| crystal | symmetry | system | method | remark | result |
|---|---|---|---|---|---|
| TiSiO4 | Cmmm | (100) surface, 9.4 Å film | HSEsol | - | ionization energy 8.7 eV |
| Cl1 Fe1 O3 Sr2 (1 0 0) surface | P4/nmm, tetragonal | 5.8 Å film | HSEsol | not the ground state | net magnetic moment 0.7 μB/atom |
| Co1 Ni1 Ru2 (1 1 0) surface | Pmmm, orthorhombic | 6.3 Å film | PBEsol | doubtful | net magnetic moment 0.3 μB/atom |
| InGaAlSb3 | P3m1 | neutral Al vacancy, 24-atom cell, from the pure elements | PET-OMat-S (machine-learned potential) | - | formation energy 1.9 eV |
| Al1 Ga1 N2 | Cm, monoclinic | neutral missing N atom (VN) (site 4 of 6), 36-atom cell, from the pure elements | r²SCAN | - | formation energy 6.5 eV |
| Sr4Bi3 | I-43d | neutral Sr vacancy, 28-atom cell, Bi-rich | WC | doubtful: it includes the strain energy of another functional's geometry | formation energy 1.8 eV |
| Hf5CN4 | I4/m | neutral Hf vacancy (next to 2 C and 4 N), 30-atom cell, from the pure elements | PBE | - | formation energy 3.1 eV |
| Ag2 Mg1 S4 Si1 | I-4, tetragonal | neutral Si self-interstitial (Si_i), 32-atom cell | HSE06@PBE | - | theoretical widest gap near the Fermi level 1.812 eV; theoretical gap between filled and empty levels 1.812 eV |